Calculated properties

Q: What does r2SCAN give for ZnB4Se3 (P-43m)?
A: The compression modulus is 85 GPa.

Q: What does r2SCAN give for Ta2Zn3Al14Ge (P21/m)?
A: The V/N is 16 Å^3/atom.

Q: What does HSE06 give for Ta5Nb3O12 (R3)?
A: The net magnetic moment μ is 0.0 Bohr magnetons per atom.

Q: What does r2SCAN+rVV10 give for SeO2 (Pna21)?
A: The net magnetic moment μ is 0.0 Bohr magnetons per atom.

Task: estimate the r2SCAN result for Mn4Co8Ga3Si (R-3m).
Answer: V/N 11 Å^3/atom

Task: estimate the r2SCAN result for TiFe3 (Fm-3m).
Answer: E_form -0.1 eV per atom

Q: What does optB86b-vdW give for PF3 (P213)?
A: The V/N is 18 Å^3/atom.

Task: estimate the r2SCAN result for the (1 0 3) face of NdCuSb2 (P4/nmm).
Answer: E_surf 0.8 J m-2

Q: What does r2SCAN+U give for TiTaO4 (Cmmm)?
A: The V/N is 11 Å^3/atom.

Task: estimate the BSE on r2SCAN result for NF3 (P213).
Answer: fluorine K-edge XANES linear dichroic signal 0.00 Mb and redshift of the first fluorine K-edge peak from the conduction band onset by the Bethe-Salpeter equation 8.9 eV

Task: estimate the Boltzmann equation in r2SCAN+rVV10 result for InAl2Sb3 (Cc).
Answer: fractional contribution of intermode tunnelling to κ_ph at T = 300 K from the phonon Boltzmann equation in r2SCAN 1.00 %, highest-to-lowest directional ratio of lattice thermal conductivity κ_l at 300 K obtained by solving the BTE with r2SCAN force constants 1.15, κ_lat along the lowest-conductivity axis (T = 300 K, BTE, r²SCAN) 14.86 W m-1 K-1, average phonon linewidth-to-frequency ratio at 300 K from the Boltzmann transport equation with r2SCAN 0.40 % and isotropic average of the lattice thermal conductivity tensor at 300 K (Boltzmann transport, r2SCAN meta-GGA) 15.65 W m-1 K-1

Task: estimate the r2SCAN+rVV10 result for SnBi3Sb6 (R3m).
Answer: compression modulus 36 GPa

Q: What does Boltzmann equation in r2SCAN give for CuGaAl4Se8 (P-42m)?
A: The fractional contribution of intermode tunnelling to κ_ph at T = 300 K from the phonon Boltzmann equation in r2SCAN is 2.26 %, the highest-to-lowest directional ratio of lattice thermal conductivity κ_l at 300 K obtained by solving the BTE with r2SCAN force constants is 1.71, the κ_lat along the lowest-conductivity axis (T = 300 K, BTE, r²SCAN) is 4.12 W m-1 K-1, the average phonon linewidth-to-frequency ratio at 300 K from the Boltzmann transport equation with r2SCAN is 1.14 % and the κ_l,avg at T = 300 K (r²SCAN) is 6.06 W m-1 K-1.

Q: What does r2SCAN+rVV10 give for ordered Ga0.2Al0.8P (Cmc21) (temperature: 300, grain: 20)?
A: The r2SCAN Boltzmann-transport lattice thermal conductivity κ_l along the best-conducting direction at 300 K is 45.08 W m-1 K-1, the isotopically pure average lattice thermal conductivity at 300 K (r2SCAN, BTE) is 40.17 W m-1 K-1, the fractional four-phonon contribution to the inverse lifetime of heat-carrying phonons at 300 K from Boltzmann transport theory at the r2SCAN level is 6.0 %, the phonon MFP at 50% of cumulative κ_L at 300 K from the Boltzmann transport equation with r2SCAN is 490.2 nm, the lattice thermal conductivity κ_a at 300 K from r2SCAN BTE calculations is 33.29 W m-1 K-1 and the component of the lattice thermal conductivity tensor along b at 300 K (DFT-r2SCAN, BTE) is 40.52 W m-1 K-1.

Task: estimate the HSE06 result for CrWS4 (P-6m2).
Answer: computed bandgap energy 0.0 eV

Task: estimate the r2SCAN+DMFT at 600 K with a fixed double counting, paramagnetic, with an assumed rate for phonons result for Mn3As (Cmcm) (double counting: fixed, bands: r2scan, kelvin: 600).
Answer: electrical resistivity at 600 K from dynamical mean-field theory 232 uOhm cm and Seebeck coefficient S of the paramagnetic phase at T = 600 K from DMFT -8 μV/K